1. α-cristobalite SiO2(101) with 4.9 single silanols per nm², band of the antisymmetric C-H stretch of CH3 bonded to O (6 modes per cell) at the reacting site after the step Hf-O-H* + Ti(OMe)4 → Hf-O-Ti(OMe)3* + MeOH (earlier: HfCl4 binds at O-H and loses Cl as HCl, then H2O replaces the grafted group's Cl with OH, releasing HCl (three times)), 1.6 nm² cell: rev-vdW-DF2 (remark: not checked against measurements; the product may have lower forms) infrared intensity per cell for polarization perpendicular to the surface 38 km/mol